Calculated properties

1T-ZrSe₂ in No. 164 / r²SCAN+rVV10 / κ_lat along the a axis at room temperature from the phonon Boltzmann equation in r2SCAN: 11.03 W/(m·K) / κ_lat,b (300 K, BTE, r2SCAN): 11.03 W/(m·K) / lattice contribution to the c-axis thermal conductivity at room temperature from Boltzmann transport theory at the r2SCAN level: 2.22 W/(m·K) / phonon mean free path at 50% cumulative lattice thermal conductivity at room temperature (BTE, r2SCAN): 53.0 nm / isotropic average of the lattice thermal conductivity tensor at room temperature without isotopic disorder (phonon Boltzmann equation, r2SCAN meta-GGA): 8.23 W/(m·K) / four-phonon (4ph) share of scattering among the phonons responsible for heat transport at room temperature from the Peierls–Boltzmann equation in r2SCAN: 6.0 %
Mg₂TeS in No. 160 / r²SCAN+rVV10 / κ_lat along the a axis at room temperature from the phonon Boltzmann equation in r2SCAN: 12.86 W/(m·K) / κ_lat,b (300 K, BTE, r2SCAN): 12.86 W/(m·K) / lattice contribution to the c-axis thermal conductivity at room temperature from Boltzmann transport theory at the r2SCAN level: 8.34 W/(m·K) / phonon mean free path at 50% cumulative lattice thermal conductivity at room temperature (BTE, r2SCAN): 53.2 nm / isotropic average of the lattice thermal conductivity tensor at room temperature without isotopic disorder (phonon Boltzmann equation, r2SCAN meta-GGA): 11.98 W/(m·K) / four-phonon (4ph) share of scattering among the phonons responsible for heat transport at room temperature from the Peierls–Boltzmann equation in r2SCAN: 13.8 %
MgIn2S4 in Fd-3m / r²SCAN+rVV10 / κ_lat along the a axis at room temperature from the phonon Boltzmann equation in r2SCAN: 7.03 W/(m·K) / κ_lat,b (300 K, BTE, r2SCAN): 7.03 W/(m·K) / lattice contribution to the c-axis thermal conductivity at room temperature from Boltzmann transport theory at the r2SCAN level: 7.03 W/(m·K) / phonon mean free path at 50% cumulative lattice thermal conductivity at room temperature (BTE, r2SCAN): 137.9 nm / isotropic average of the lattice thermal conductivity tensor at room temperature without isotopic disorder (phonon Boltzmann equation, r2SCAN meta-GGA): 7.05 W/(m·K) / r2SCAN+rVV10 four-phonon scattering fraction for heat-carrying modes at room temperature: 8.2 %
CsPt₂S₃ in No. 166 / r²SCAN / κ_lat along the a axis at room temperature from the phonon Boltzmann equation in r2SCAN: 3.78 W/(m·K) / κ_lat,b (300 K, BTE, r2SCAN): 3.78 W/(m·K) / lattice contribution to the c-axis thermal conductivity at room temperature from Boltzmann transport theory at the r2SCAN level: 0.51 W/(m·K) / phonon mean free path at 50% cumulative lattice thermal conductivity at room temperature (BTE, r2SCAN): 18.1 nm / isotropic average of the lattice thermal conductivity tensor at room temperature without isotopic disorder (phonon Boltzmann equation, r2SCAN meta-GGA): 2.73 W/(m·K) / four-phonon (4ph) share of scattering among the phonons responsible for heat transport at room temperature from the Peierls–Boltzmann equation in r2SCAN: 12.9 %
Gd₂HgS₄ in No. 227 / r²SCAN (remark: without scattering by spins) / κ_lat along the a axis at room temperature from the phonon Boltzmann equation in r2SCAN: 1.34 W/(m·K) / κ_lat,b (300 K, BTE, r2SCAN): 1.34 W/(m·K) / lattice contribution to the c-axis thermal conductivity at room temperature from Boltzmann transport theory at the r2SCAN level: 1.34 W/(m·K) / isotropic average of the lattice thermal conductivity tensor at room temperature without isotopic disorder (phonon Boltzmann equation, r2SCAN meta-GGA): 1.35 W/(m·K) / r2SCAN Boltzmann-transport lattice thermal conductivity κ_l along the best-conducting direction at room temperature: 1.34 W/(m·K)
PtVO4 in I41md / r²SCAN (remark: without scattering by spins) / κ_lat along the a axis at room temperature from the phonon Boltzmann equation in r2SCAN: 19.24 W/(m·K) / κ_lat,b (300 K, BTE, r2SCAN): 19.24 W/(m·K) / lattice contribution to the c-axis thermal conductivity at room temperature from Boltzmann transport theory at the r2SCAN level: 30.14 W/(m·K) / isotropic average of the lattice thermal conductivity tensor at room temperature without isotopic disorder (phonon Boltzmann equation, r2SCAN meta-GGA): 22.94 W/(m·K) / r2SCAN Boltzmann-transport lattice thermal conductivity κ_l along the best-conducting direction at room temperature: 30.14 W/(m·K)
In₂GeTe in No. 122 / r²SCAN+rVV10 / κ_lat along the a axis at room temperature from the phonon Boltzmann equation in r2SCAN: 5.66 W/(m·K) / κ_lat,b (300 K, BTE, r2SCAN): 5.66 W/(m·K) / lattice contribution to the c-axis thermal conductivity at room temperature from Boltzmann transport theory at the r2SCAN level: 4.91 W/(m·K) / phonon mean free path at 50% cumulative lattice thermal conductivity at room temperature (BTE, r2SCAN): 96.0 nm / isotropic average of the lattice thermal conductivity tensor at room temperature without isotopic disorder (phonon Boltzmann equation, r2SCAN meta-GGA): 5.47 W/(m·K) / four-phonon (4ph) share of scattering among the phonons responsible for heat transport at room temperature from the Peierls–Boltzmann equation in r2SCAN: 22.9 %
AgZnInTe₃ in No. 8 / r²SCAN / κ_lat along the a axis at room temperature from the phonon Boltzmann equation in r2SCAN: 2.50 W/(m·K) / κ_lat,b (300 K, BTE, r2SCAN): 2.86 W/(m·K) / lattice contribution to the c-axis thermal conductivity at room temperature from Boltzmann transport theory at the r2SCAN level: 2.31 W/(m·K) / phonon mean free path at 50% cumulative lattice thermal conductivity at room temperature (BTE, r2SCAN): 110.6 nm / isotropic average of the lattice thermal conductivity tensor at room temperature without isotopic disorder (phonon Boltzmann equation, r2SCAN meta-GGA): 2.59 W/(m·K) / four-phonon (4ph) share of scattering among the phonons responsible for heat transport at room temperature from the Peierls–Boltzmann equation in r2SCAN: 25.1 %
delafossite LuAgO2 in R-3m / r²SCAN / κ_lat along the a axis at room temperature from the phonon Boltzmann equation in r2SCAN: 11.65 W/(m·K) / κ_lat,b (300 K, BTE, r2SCAN): 11.65 W/(m·K) / lattice contribution to the c-axis thermal conductivity at room temperature from Boltzmann transport theory at the r2SCAN level: 14.58 W/(m·K) / phonon mean free path at 50% cumulative lattice thermal conductivity at room temperature (BTE, r2SCAN): 56.3 nm / isotropic average of the lattice thermal conductivity tensor at room temperature without isotopic disorder (phonon Boltzmann equation, r2SCAN meta-GGA): 12.68 W/(m·K) / four-phonon (4ph) share of scattering among the phonons responsible for heat transport at room temperature from the Peierls–Boltzmann equation in r2SCAN: 26.2 %
LaCrSe₃ in No. 62 / r²SCAN (remark: without scattering by spins) / κ_lat along the a axis at room temperature from the phonon Boltzmann equation in r2SCAN: 2.30 W/(m·K) / κ_lat,b (300 K, BTE, r2SCAN): 4.77 W/(m·K) / lattice contribution to the c-axis thermal conductivity at room temperature from Boltzmann transport theory at the r2SCAN level: 2.23 W/(m·K) / isotropic average of the lattice thermal conductivity tensor at room temperature without isotopic disorder (phonon Boltzmann equation, r2SCAN meta-GGA): 3.17 W/(m·K) / r2SCAN Boltzmann-transport lattice thermal conductivity κ_l along the best-conducting direction at room temperature: 4.77 W/(m·K)
MgSnAsP in No. 24 / r²SCAN / κ_lat along the a axis at room temperature from the phonon Boltzmann equation in r2SCAN: 12.81 W/(m·K) / κ_lat,b (300 K, BTE, r2SCAN): 13.38 W/(m·K) / lattice contribution to the c-axis thermal conductivity at room temperature from Boltzmann transport theory at the r2SCAN level: 13.88 W/(m·K) / phonon mean free path at 50% cumulative lattice thermal conductivity at room temperature (BTE, r2SCAN): 217.9 nm / isotropic average of the lattice thermal conductivity tensor at room temperature without isotopic disorder (phonon Boltzmann equation, r2SCAN meta-GGA): 13.78 W/(m·K) / four-phonon contribution to the total scattering rate of heat-carrying phonons at room temperature (r2SCAN): 8.51 %
La₂OSe₂ in No. 14 / r²SCAN+rVV10 / κ_lat along the a axis at room temperature from the phonon Boltzmann equation in r2SCAN: 2.27 W/(m·K) / κ_lat,b (300 K, BTE, r2SCAN): 2.88 W/(m·K) / lattice contribution to the c-axis thermal conductivity at room temperature from Boltzmann transport theory at the r2SCAN level: 2.63 W/(m·K) / phonon mean free path at 50% cumulative lattice thermal conductivity at room temperature (BTE, r2SCAN): 34.0 nm / isotropic average of the lattice thermal conductivity tensor at room temperature without isotopic disorder (phonon Boltzmann equation, r2SCAN meta-GGA): 2.59 W/(m·K) / four-phonon (4ph) share of scattering among the phonons responsible for heat transport at room temperature from the Peierls–Boltzmann equation in r2SCAN: 4.7 %